Simulation summary

## monoclinic ZrO₂, C_O–Hᵢ center, charge 0, spin 1/2, on the O site with 3 Zr at a mean 2.09 Å, about C1 symmetry, nucleus: Zr with 6 O at 2.04 to 2.29 Å and 1 C at 2.33 Å, 2.33 Å from the atom with the most spin
hybrid DFT (HSE06) results
remark: this charge is never the stable one; the isotropic part is numerically unsure by about 3 MHz; the isotropic part lacks core polarization
zirconium-91 principal hyperfine coupling (smallest in magnitude): -33.8 MHz
A(⁹¹Zr) principal value (middle in magnitude): -34.0 MHz
⁹¹Zr hyperfine interaction tensor eigenvalue of greatest magnitude: -53.5 MHz

## HfZrO₄ (Pc), Hᵢ–Hᵢ center, polar orthorhombic phase, Hf and Zr in alternate (001) planes, charge -1, spin 1/2, about C1 symmetry, nucleus: Zr with 1 H at 2.10 Å and 7 O at 2.10 to 2.37 Å, with the most spin
hybrid DFT (HSE06) results
remark: hardly checked against measurements for such a metal; this charge is never the stable one; much of the isotropic part may be the PAW potential's error; the isotropic part is numerically unsure by about 3 MHz; the orbital term is left out, and may be large; the isotropic part lacks core polarization
zirconium-91 principal hyperfine coupling (smallest in magnitude): 11.7 MHz
A(⁹¹Zr) principal value (middle in magnitude): 34.8 MHz
⁹¹Zr hyperfine interaction tensor eigenvalue of greatest magnitude: 39.0 MHz

## ZrSiO₄ (I4₁/amd), N_O, charge 0, spin 1/2, about Cs symmetry, nucleus: Zr with 7 O at 2.12 to 2.30 Å and 1 N at 2.19 Å, 2.19 Å from the atom with the most spin
hybrid DFT (HSE06) results
remark: the isotropic part is numerically unsure by about 3 MHz; the isotropic part lacks core polarization
zirconium-91 principal hyperfine coupling (smallest in magnitude): 12.0 MHz
A(⁹¹Zr) principal value (middle in magnitude): 14.1 MHz
⁹¹Zr hyperfine interaction tensor eigenvalue of greatest magnitude: 15.9 MHz